{"compound": "ordered GaTe₀.₂₅Se₀.₂₅S₀.₅", "space_group": "P3m1, no. 156", "method": "PBE+D3(BJ)", "wavenumber of the lowest-lying optical phonon at the Brillouin zone centre (negative if imaginary) [cm⁻¹]": 21.26}
{"compound": "AlHf", "space_group": "P-6m2, no. 187", "method": "MACE-MPA-0 (machine-learned potential)", "wavenumber of the lowest-lying optical phonon at the Brillouin zone centre (negative if imaginary) [cm⁻¹]": 134.2}
{"compound": "B₂Fe₂MnNi", "space_group": "Cmm2, no. 35", "method": "SevenNet-l3i5 (machine-learned potential)", "wavenumber of the lowest-lying optical phonon at the Brillouin zone centre (negative if imaginary) [cm⁻¹]": 56.89}
{"compound": "Cd₃In₂O₈Si", "space_group": "Cm, no. 8", "method": "SevenNet-0 (machine-learned potential)", "wavenumber of the lowest-lying optical phonon at the Brillouin zone centre (negative if imaginary) [cm⁻¹]": -316.1}
{"compound": "titanium tetrachloride", "space_group": "C2/c, no. 15", "method": "PBE+D3(BJ)", "wavenumber of the lowest-lying optical phonon at the Brillouin zone centre (negative if imaginary) [cm⁻¹]": 60.34, "ε∞ (isotropic average)": 3.980, "static refractive index n(0) averaged over directions": 1.995}
{"compound": "ordered Si₀.₅Ge₀.₅", "space_group": "P3m1, no. 156", "system": "-1% axial strain in the [0001] direction", "method": "Tersoff (force field)", "wavenumber of the lowest-lying optical phonon at the Brillouin zone centre (negative if imaginary) [cm⁻¹]": 102.5}
{"compound": "InO₇ScSi₂", "space_group": "C2, no. 5", "method": "SevenNet-0 (machine-learned potential)", "wavenumber of the lowest-lying optical phonon at the Brillouin zone centre (negative if imaginary) [cm⁻¹]": 119.3}
{"compound": "zirconium ditelluride", "system": "freestanding sheet, uniaxial ε = +1% along the shortest lattice translation", "method": "CHGNet 0.3.0 (machine-learned potential)", "wavenumber of the lowest-lying optical phonon at the Brillouin zone centre (negative if imaginary) [cm⁻¹]": 68.31}
{"compound": "rock-salt barium sulfide", "system": "ε_biax = +0.5% in the (001) plane", "method": "DFT (PBEsol)", "wavenumber of the lowest-lying optical phonon at the Brillouin zone centre (negative if imaginary) [cm⁻¹]": 141.0, "ε∞ (isotropic average)": 5.040, "experimental value": "unstrained BaS (rock-salt, Fm-3m): electronic permittivity 4.64"}
{"compound": "wurtzite cadmium sulfide", "method": "DFT-LDA", "wavenumber of the lowest-lying optical phonon at the Brillouin zone centre (negative if imaginary) [cm⁻¹]": 40.99}
{"compound": "BIn₅N₆", "space_group": "Cm, no. 8", "method": "DFT (PBE)", "wavenumber of the lowest-lying optical phonon at the Brillouin zone centre (negative if imaginary) [cm⁻¹]": 84.75}
{"compound": "LaOPZn", "space_group": "P4/nmm, no. 129", "system": "ε_biax = +1% in the (100) plane", "method": "PW91", "wavenumber of the lowest-lying optical phonon at the Brillouin zone centre (negative if imaginary) [cm⁻¹]": 68.96}
{"compound": "fluorite-type tin dioxide", "space_group": "Fm-3m, no. 225", "method": "DFT (PBE)", "wavenumber of the lowest-lying optical phonon at the Brillouin zone centre (negative if imaginary) [cm⁻¹]": 291.4}
{"compound": "ordered Hg₀.₅Zn₀.₅Te", "space_group": "P3m1, no. 156", "system": "+1.5% axial strain in the [0001] direction", "method": "DFT (PBE)", "wavenumber of the lowest-lying optical phonon at the Brillouin zone centre (negative if imaginary) [cm⁻¹]": 18.87}
{"compound": "AlGaB2As4", "space_group": "P-42m", "method": "DFT-LDA", "wavenumber of the lowest-lying optical phonon at the Brillouin zone centre (negative if imaginary) [cm⁻¹]": 104.1}
{"compound": "scandium nitride", "space_group": "P6₃mc, no. 186", "system": "same cell size and shape as InN", "method": "BLYP", "wavenumber of the lowest-lying optical phonon at the Brillouin zone centre (negative if imaginary) [cm⁻¹]": 169.4}
{"compound": "Li₂MgSn", "space_group": "P4/mmm, no. 123", "method": "r2SCAN meta-GGA", "wavenumber of the lowest-lying optical phonon at the Brillouin zone centre (negative if imaginary) [cm⁻¹]": 123.7}
{"compound": "cubic perovskite strontium stannate", "method": "DFT (PBEsol)", "wavenumber of the lowest-lying optical phonon at the Brillouin zone centre (negative if imaginary) [cm⁻¹]": 60.26, "ε∞ (isotropic average)": 4.304, "static refractive index n(0) averaged over directions": 2.075, "linear birefringence (e-ray index minus o-ray index)": 0.000}
{"compound": "vanadium nitride", "space_group": "P6₃/mmc, no. 194", "system": "(0001) biaxial strain, ε∥ = -3%, ε⊥ = 0", "method": "r2SCAN meta-GGA", "wavenumber of the lowest-lying optical phonon at the Brillouin zone centre (negative if imaginary) [cm⁻¹]": 311.2}
{"compound": "MoSe₉W₂", "space_group": "P-3m1, no. 164", "method": "PET-MAD-S 1.6 (machine-learned potential)", "wavenumber of the lowest-lying optical phonon at the Brillouin zone centre (negative if imaginary) [cm⁻¹]": -61.52}
{"compound": "ordered MgSe₀.₈Te₀.₂", "space_group": "I-4m2, no. 119", "method": "DFT (PBEsol)", "wavenumber of the lowest-lying optical phonon at the Brillouin zone centre (negative if imaginary) [cm⁻¹]": 41.42}
{"compound": "AsSbSe₃", "system": "freestanding sheet", "method": "DFT (PBEsol)", "wavenumber of the lowest-lying optical phonon at the Brillouin zone centre (negative if imaginary) [cm⁻¹]": 57.32}
{"compound": "LiTi2Te4", "space_group": "Fd-3m", "method": "MACE-MPA-0 (machine-learned potential)", "wavenumber of the lowest-lying optical phonon at the Brillouin zone centre (negative if imaginary) [cm⁻¹]": 25.97}
{"compound": "AlGaO₃", "space_group": "R3c, no. 161", "system": "-3% axial strain in the [0001] direction", "method": "SevenNet-l3i5 (machine-learned potential)", "wavenumber of the lowest-lying optical phonon at the Brillouin zone centre (negative if imaginary) [cm⁻¹]": 177.7}